DFT results

Ti5Ga [Cmmm] by MACE-MPA-0 (machine-learned potential) => K0 113 GPa
Ge2HfO8Ti [C2/m] by MACE-MPA-0 (machine-learned potential) => K0 194 GPa
BrCsF6 [R-3m] by PET-MAD-S 1.6 (machine-learned potential) => K0 15 GPa
InPb2 [I4/mmm] by r²SCAN => K0 42 GPa
Al4N5Sc [Immm] by MACE-MPA-0 (machine-learned potential) => K0 219 GPa
Ca2Cr2Cu2S5Te [Pm] by GGA-PBEsol => K0 65 GPa
HfLu2O6Sr [R-3], on the lattice of SrLa2HfO6 by HSE => K0 86 GPa
GaMnNb [I4mm] by GGA-PBEsol => K0 181 GPa
Al6ScY2Zn6 [Fmmm] by r²SCAN => K0 90 GPa
GaH6Ti [R-3m] by GGA-PBEsol => K0 110 GPa
Ar [Fm-3m], at 4 GPa by LDA => K0 29 GPa [lab value: Ar (fcc, Fm-3m) at ambient pressure: bulk modulus 2.7 GPa]
Cl6CoKY [P312] by GGA-PBEsol => K0 18 GPa
AuBa2P [R3m] by HSE => K0 24 GPa
Co5Ti3 [P4/mmm] by PET-OMat-S (machine-learned potential) => K0 157 GPa
CrN4Nb2Ti [Imma] by SevenNet-l3i5 (machine-learned potential) => K0 260 GPa
CuIn2Pd3 [P3m1] by SevenNet-0 (machine-learned potential) => K0 94 GPa
AlBa4 [I4/m], on the lattice of Ba4Ga by r²SCAN => K0 12 GPa
CSc4 [Cmce] by SevenNet-0 (machine-learned potential) => K0 63 GPa
GeNiTi [P-6m2] by r²SCAN => K0 167 GPa
Ni3Pd2Pt [R-3m] by EAM (force field) => K0 187 GPa
CoMoTi [Imm2] by r²SCAN => K0 210 GPa
Al4CeGa2Ir [P4/mmm] by r²SCAN => K0 106 GPa
GeInPt5 [P4/mmm] by HSE => K0 212 GPa
Sr2AuGa [R3m] by PET-OMat-S (machine-learned potential) => K0 14 GPa